Computed values

* gas-phase ion-pair formation e⁻ + WCp2H → WCpH⁺ + Cp⁻ + e⁻: ωB97M-V//ωB97X-D3(BJ) (remark: not checked against measurements) thermochemical threshold at 0 K 9.94 eV
* gas-phase dissociation In(EtCp)Me → InMe + EtCp: r2SCAN-D4//ωB97X-D3(BJ) (remark: not checked against measurements) BDE at 0 K 1.20 eV